Computed values

At the r2SCAN meta-GGA level, orthorhombic calcium zirconium trioxide (Pnma) (remark: with a line 92% as strong at 366 cm⁻¹) shows a dominant Raman peak position (120–400 cm⁻¹ window) of 263 cm-1.
According to r2SCAN meta-GGA, Ba₄MoO₁₂P₂ (P3̄m1) (window: 120 400) has a dominant Raman peak position (120–400 cm⁻¹ window) of 304 cm-1, a Raman efficiency of the most intense line between 120 and 400 cm⁻¹ of 56.3 10⁻⁹ per cm and steradian, a total Raman scattering efficiency in the 120–400 cm⁻¹ range (excluding LO modes) of 125.6 10⁻⁹ per cm and steradian, a Raman area ratio A_peak/A_total (strongest peak within 120–400 cm⁻¹ over full spectrum) of 16 % and a highest zone-centre vibrational wavenumber excluding the longitudinal-optical (LO) shift of 1113 cm-1.
According to r²SCAN+rVV10, AsO₆Sb₃ (P1̄) (window: 120 400) has a dominant Raman peak position (120–400 cm⁻¹ window) of 337 cm-1, a Raman efficiency of the most intense line between 120 and 400 cm⁻¹ of 787.6 10⁻⁹ per cm and steradian, a total Raman scattering efficiency in the 120–400 cm⁻¹ range (excluding LO modes) of 1475.9 10⁻⁹ per cm and steradian, a Raman area ratio A_peak/A_total (strongest peak within 120–400 cm⁻¹ over full spectrum) of 30 % and a highest zone-centre vibrational wavenumber excluding the longitudinal-optical (LO) shift of 841 cm-1.
At the GGA-PBEsol level, Ba₇Cl₁₆Pb (Fm3̄m) (window: 120 400) shows a dominant Raman peak position (120–400 cm⁻¹ window) of 165 cm-1, a Raman efficiency of the most intense line between 120 and 400 cm⁻¹ of 281.5 10⁻⁹ per cm and steradian, a total Raman scattering efficiency in the 120–400 cm⁻¹ range (excluding LO modes) of 308.4 10⁻⁹ per cm and steradian, a Raman area ratio A_peak/A_total (strongest peak within 120–400 cm⁻¹ over full spectrum) of 88 % and a highest zone-centre vibrational wavenumber excluding the longitudinal-optical (LO) shift of 192 cm-1.
According to r2SCAN meta-GGA, K₃MoO₇P (C2/m) (remark: with a line 97% as strong at 270 cm⁻¹) has a dominant Raman peak position (120–400 cm⁻¹ window) of 362 cm-1.
At the GGA-PBEsol level, FLaO₅Ti₂ (Cm) (window: 120 400) shows a dominant Raman peak position (120–400 cm⁻¹ window) of 124 cm-1, a Raman efficiency of the most intense line between 120 and 400 cm⁻¹ of 2791.4 10⁻⁹ per cm and steradian, a total Raman scattering efficiency in the 120–400 cm⁻¹ range (excluding LO modes) of 3763.5 10⁻⁹ per cm and steradian, a Raman area ratio A_peak/A_total (strongest peak within 120–400 cm⁻¹ over full spectrum) of 57 % and a highest zone-centre vibrational wavenumber excluding the longitudinal-optical (LO) shift of 737 cm-1.
According to r2SCAN meta-GGA, potassium metaborate (KBO₂) (R3̄c) (remark: with a line 98% as strong at 124 cm⁻¹) has a dominant Raman peak position (120–400 cm⁻¹ window) of 185 cm-1.
At the GGA-PBEsol level, gallium(III) arsenate (GaAsO₄) (I4̄) (window: 120 400) shows a dominant Raman peak position (120–400 cm⁻¹ window) of 388 cm-1, a Raman efficiency of the most intense line between 120 and 400 cm⁻¹ of 282.2 10⁻⁹ per cm and steradian, a total Raman scattering efficiency in the 120–400 cm⁻¹ range (excluding LO modes) of 333.2 10⁻⁹ per cm and steradian, a Raman area ratio A_peak/A_total (strongest peak within 120–400 cm⁻¹ over full spectrum) of 63 % and a highest zone-centre vibrational wavenumber excluding the longitudinal-optical (LO) shift of 882 cm-1.
At the r²SCAN+rVV10 level, CaGa2Br5Cl (P212121) (window: 120 400) shows a dominant Raman peak position (120–400 cm⁻¹ window) of 185 cm-1, a Raman efficiency of the most intense line between 120 and 400 cm⁻¹ of 408.1 10⁻⁹ per cm and steradian, a total Raman scattering efficiency in the 120–400 cm⁻¹ range (excluding LO modes) of 823.9 10⁻⁹ per cm and steradian, a Raman area ratio A_peak/A_total (strongest peak within 120–400 cm⁻¹ over full spectrum) of 34 % and a highest zone-centre vibrational wavenumber excluding the longitudinal-optical (LO) shift of 343 cm-1.